Calculated properties

PBEsol gives cubic MoRu₂Al (#225) (remark: without LO-TO splitting) a maximum zone-center phonon frequency (no LO-TO splitting) of 318 cm^-1.